According to r²SCAN+D3(BJ), orthorhombic LuTiNO2 [I212121] has a mean electron effective mass of 0.76 m_e.
At the HISS level, monoclinic Mg3HgS2SeTe [Cm] shows a mean electron effective mass of 0.21 m_e.
At the r2SCAN level, tetragonal Ag2CuPS4 [I-4] shows a mean electron effective mass of 0.23 m_e.
According to LMBJ, orthorhombic CaSnSSe [Pmm2] has a mean electron effective mass of 0.22 m_e.
According to BEEF-vdW, triclinic ZnSiO3 [P-1] has a mean electron effective mass of 0.43 m_e.
According to TM, Sr4SbTe2Cl [I4/mmm] (remark: doubtful) has a mean electron effective mass of 0.37 m_e.
At the PBEsol level, monoclinic Lu2C3N6 [C2/m] shows a mean electron effective mass of 0.76 m_e.
At the mBEEF level, tetragonal SrPb2SnTe4 [P4/mmm] shows a mean electron effective mass of 0.14 m_e.
At the r2SCAN level, tetragonal CsCdAs [P4/nmm] shows a mean electron effective mass of 0.23 m_e.
At the r²SCAN+D3(BJ) level, orthorhombic Ba4BiTaO8 [Cmmm] shows a mean electron effective mass of 0.56 m_e.
According to TASK, trigonal NaRhTe2 [P-3m1] (remark: doubtful) has a mean electron effective mass of 0.28 m_e.
According to r2SCAN, rhombohedral HgGa4P4S [R3m] has a mean electron effective mass of 0.13 m_e.